DFT results

Ni3Ga3Al [R3m] / DFT (r2SCAN) / bulk modulus B 148 GPa
kesterite AZTS / r2SCAN+rVV10 / bulk modulus B 65 GPa
NbRu3Ga4 [Im-3m] / DFT (r2SCAN) / bulk modulus B 201 GPa
Pt3CuAg2 [P-3m1] / r2SCAN+rVV10 / bulk modulus B 203 GPa